First-principles data

Calculations on InAl3O6 [C2/c] with r2SCAN yield a net magnetic moment of 0.00 μB per atom.
With r2SCAN, we obtain for tetragonal Ir3Cr2Ti [P4_2/mcm] a net magnetic moment of 0.00 μB per atom.
Calculations on rhombohedral NbZrN3 [R3c] with r2SCAN yield a net magnetic moment of 0.00 μB per atom.
With r2SCAN, we obtain for monoclinic BiAu7Cr [Cm] a net magnetic moment of 0.00 μB per atom.